Calculated properties

With HSE12, we obtain for La3Pd2Ni7 (space group C2/m) a density of electronic states g(E) within roughly 0.4 eV on either side of the Fermi level of 0.324 states/eV per atom.
With HSE06, we obtain for a substitutional Br impurity at the S site (Br_S) in HfZrCS (space group P63mc) (1 in 8) a density of electronic states g(E) within roughly 0.4 eV on either side of the Fermi level of 0.214 states/eV per atom.
With r2SCAN, we obtain for Ti4Cr3N7 (space group I4mm) (remark: not the ground state) a density of electronic states g(E) within roughly 0.4 eV on either side of the Fermi level of 0.326 states/eV per atom, a degree of spin polarisation around E_F of -5.88 % and a largest atomic spin magnetic moment of 2.668 Bohr magnetons.
With HSE03, we obtain for Hf3C2 (space group C2/m) a density of electronic states g(E) within roughly 0.4 eV on either side of the Fermi level of 0.397 states/eV per atom.